Simulation summary

compound	system	functional	remark	result
interstitial B at the coincidence interface of Si-terminated NiSi2(111) with Ti-terminated TiN(111)	one solute atom per 0.88 nm², matched at 7:12 surface cells, rotated by 10.9°, TiN strained by -2.8% and -2.8%	r²SCAN	not checked against measurements; an idealized interface, with no sites tried inside the TiN	E_seg at the most stable site, relative to a bulk NiSi2 interstitial site (negative = bound) -3.30 eV
interstitial F at the metastable form of the coincidence interface of Si-terminated NiSi2(111) with O-terminated α-quartz SiO2(0001)	one solute atom per 0.88 nm², matched at 7:4 surface cells, rotated by 19.1°, SiO2 strained by 2.4% and 2.4%	RPBE	not checked against measurements; an idealized interface, with no sites tried inside the SiO2; the partner has distorted; the clean interface may be only metastable	E_seg at the most stable site, relative to a bulk NiSi2 interstitial site (negative = bound) -3.61 eV
interstitial C at a Σ11 (113)[1-10] symmetric tilt grain boundary in C1-structured NiSi2	most stable interstitial site, one solute atom per 0.72 nm²	r²SCAN	not checked against measurements	segregation energy relative to an interstitial site in bulk NiSi2 (negative = favourable) -2.16 eV